Simulation summary

ordered La<sub>2</sub>Ga<sub>2</sub>Se<sub>0.5</sub>S<sub>0.5</sub> (C2/m, No. 12) was studied in DFT-PBEsol, where its θ<sub>D</sub>^el equals 321.8 K.

In<sub>7</sub>N<sub>2</sub>P<sub>4</sub>As (R3m, No. 160) was studied in PET-MAD-S 1.6 (machine-learned potential) (remark: without LO-TO splitting), where its maximum zone-center phonon frequency (no LO-TO splitting) equals 532 cm^-1.

Sn<sub>3</sub>CGe<sub>2</sub> (I-4m2, No. 119) was studied in DFT-HSE06, where its electronic DOS in a window of about ±0.2 eV centered on the Fermi energy equals 0.048 states/eV per atom, its G<sub>H</sub> equals 43.04 GPa, its Hill Young's modulus E<sub>H</sub> equals 107.7 GPa, its elastic stiffness c11 equals 132.1 GPa, its elastic stiffness c12 equals 34.92 GPa and its elastic stiffness c13 equals 49.61 GPa.

Ca<sub>3</sub>YLu<sub>2</sub>Rh<sub>6</sub> (Cmmm, No. 65) was studied in DFT-r2SCAN (remark: without LO-TO splitting), where its maximum zone-center phonon frequency (no LO-TO splitting) equals 241 cm^-1.